[DFT-r2SCAN] Si3N4(11-21) slab (P6_3/m), β-Si3N4-type structure, 13.8 Å slab, relaxed in the 1×1 cell, a corrugated cut whose sides interlock by 0.52 Å, with Si outermost on both sides, for the N atom 0.60 Å below the outermost atom (remark: a lower structure may be missing; may depend on the slab's thickness): outward displacement from the bulk site = -0.07 Å, lateral displacement from the bulk site = 0.82 Å, Bader charge = -2.26 e, shortest N-Si distance = 1.683 Å